DFT results

Sn<sub>2</sub>Ir [#225] by r2SCAN, corrected for spin-orbit coupling -> formation enthalpy -0.28 eV/atom
Na3MoO4Cl [P4/nmm] by rVV10 -> formation enthalpy -2.19 eV/atom